Calculated properties

tin on the niobium sublattice at the 180-degree (11-20) domain wall in R3c-phase LiNbO3, Y-type domain wall, defect charge -1, position (0.5, 0.5, 0.5) referred to the paraelectric parent's rhombohedral cell, one defect per 82 Å² in the wall plane by r2SCAN+rVV10 => minimum bond length at Sn in the minimum-energy configuration at the domain wall 2.01 Å, Bader charge on Sn at the lowest-energy domain-wall site 2.63 e, shortest bond length of Sn in the energetically favoured domain 2.01 Å, QB(Sn), lower-energy domain 2.62 e